r2SCAN predicts that Ca6O5F in C2/m has a bulk modulus of 104 GPa. r²SCAN+rVV10 gives C2H5FeN2O2S in P21/c a mean Bader charge (Fe) of 1.03 e, a mean Bader charge (C) of -0.04 e, a mean Bader charge (O) of -0.44 e, a mean Bader charge (N) of 0.04 e, a mean Bader charge (H) of 0.04 e and a mean Bader charge (S) of -0.35 e.